Computed values

We ran r2SCAN+rVV10 on Pt2H (Cmm2) and found that its computed band gap is 0.00 eV.

We ran PBEsol with the coupling to phonons on the Ca-La-Bi compound CaLaBi (I4/mmm) and found that its Sommerfeld coefficient γ is 5.44 mJ/(mol K²).

When the sodium calcium palladium hydride NaCaPd2H4 (P4/mmm) is calculated with DFT (r2SCAN), the phonon-limited resistivity at 300 K is 5.9 μΩ cm.

We ran DFT (r2SCAN) on NaCl-type CuI and found that its formation energy is 0.04 eV per atom. In the lab, CuI (marshite, F-43m) shows a formation enthalpy of -67.8 kJ/mol (298 K).